Calculated properties

At the HSE06 level, a Sr–Nb defect pair (Sr_Zr–Nb_Zr) in monoclinic zirconium dioxide (P21/c) (most stable configuration of each charge state) (remark: the supercell may bias an open shell's anisotropy; its two charges lie on unlike sites or axes; it may have changed its form; not checked against measurements) shows a thermodynamic transition level ε(-1/-2) relative to the valence band maximum under -2% biaxial strain in the (001) plane of 4.499 eV.